First-principles data

[DFT (r2SCAN)] glassy (B₂O₃)₀.₅(La₂O₃)₀.₁₉₅(TiO₂)₀.₃₀₅ (remark: a learned potential made the glass): static relative permittivity = 12.927
[DFT (r2SCAN)] glassy As₄₇Se₅₃ (at.%) (remark: a learned potential made the glass): static relative permittivity = 10.941
[DFT (r2SCAN)] glassy Si₀.₅₁Al₀.₃₄La₀.₁₅O₀.₈₉₆N₀.₅₇₃ (remark: a learned potential made the glass): static relative permittivity = 10.761
[DFT (r2SCAN)] glassy (HfO₂)₀.₅₈₂(Al₂O₃)₀.₁₈₄(Sc₂O₃)₀.₀₈₂(SiO₂)₀.₁₅₂ (remark: a learned potential made the glass): static relative permittivity = 13.098
[DFT (r2SCAN)] glassy (SnO₂)₀.₇₄(Ga₂O₃)₀.₁₅₆(MgO)₀.₁₀₄ (remark: a learned potential made the glass): static relative permittivity = 13.278
[DFT (r2SCAN)] glassy (Ta₂O₅)₀.₃₃₃(TiO₂)₀.₆₆₇ (remark: a learned potential made the glass): static relative permittivity = 24.884
[DFT (r2SCAN)] amorphous In52Sn48 oxide (remark: a learned potential made the glass): static relative permittivity = 15.782
[DFT (r2SCAN)] amorphous Hf44Y31Al25 oxide (remark: a learned potential made the glass): static relative permittivity = 16.762
[DFT (r2SCAN)] glassy In₂O₃–WO₃ (66.7 mol% In₂O₃, 33.3 mol% WO₃) (remark: a learned potential made the glass): static relative permittivity = 14.927
[DFT (r2SCAN)] glassy (SiO₂)₀.₄₉₇(B₂O₃)₀.₁₈₁(Al₂O₃)₀.₁₆₁(ZnO)₀.₁₆₁ (remark: a learned potential made the glass): static relative permittivity = 5.463
[DFT (r2SCAN)] amorphous Ge31Ti31Si19Te19 oxide (remark: a learned potential made the glass): static relative permittivity = 10.254
[DFT (r2SCAN)] amorphous Si71Ca29 oxynitride with 44% N (remark: a learned potential made the glass): static relative permittivity = 8.697
[DFT (r2SCAN)] glassy (HfO₂)₀.₈₀₂(Sc₂O₃)₀.₁₉₈ (remark: a learned potential made the glass): static relative permittivity = 19.887
[DFT (r2SCAN)] amorphous Si60K21Ca19 oxide (remark: a learned potential made the glass): static relative permittivity = 6.625
[DFT (r2SCAN)] glassy (ZrO₂)₀.₇(TiO₂)₀.₃ (remark: a learned potential made the glass): static relative permittivity = 25.864
[DFT (r2SCAN)] glassy (La₂O₃)₀.₅₄₅(Al₂O₃)₀.₁₉₁(ZrO₂)₀.₁₈₂(Ta₂O₅)₀.₀₈₂ (remark: a learned potential made the glass): static relative permittivity = 21.548